2H-Se2W, Rh_W | DD-RSH-CAM | nearest-neighbour Rh–Se distance, charge state -2: 2.39 Å | Rh off-site displacement, q = -2: 0.66 Å